First-principles data

1. cubic boron arsenide (F-43m), point defect H_As: DFT (r2SCAN) closest hydrogen–boron distance, charge state -1 1.19 angstrom, H displacement from the ideal lattice site, charge state -1 0.92 angstrom